The O–Cl complex (O_i–Cl_O) in monoclinic ZrO2 [P2_1/c, No. 14] (charge -2, spin 1/2, on the O site with 3 Zr at a mean 2.09 Å, about C1 symmetry, nucleus: Zr with 6 O at 2.11 to 2.28 Å and 1 Cl at 2.48 Å, with the most spin) was studied in HSE06 hybrid DFT (remark: hardly checked against measurements for such a metal; much of the isotropic part may be the PAW potential's error; the isotropic part is numerically unsure by about 3 MHz; the orbital term is left out, and may be large; the isotropic part lacks core polarization), where its smallest-magnitude principal value of the ⁹¹Zr hyperfine tensor equals 53.1 MHz, its ⁹¹Zr hyperfine interaction tensor eigenvalue of second-largest magnitude equals 67.7 MHz and its ⁹¹Zr principal hyperfine coupling constant of largest magnitude equals 94.6 MHz.